| crystal | symmetry | case | functional | result | experimental value |
|---|---|---|---|---|---|
| chalcopyrite zinc tin diarsenide | I-42d, #122 | - | PBEsol | formation energy from the elements -0.15 eV/atom | formation enthalpy -58.6 kJ/mol, or -0.152 eV/atom |
| GeSi4C | Imm2 | on the lattice of SnSi4C | LDA+SOC | density of states N(E) averaged over approximately EF ± 0.2 eV 0.051 states/eV per atom | - |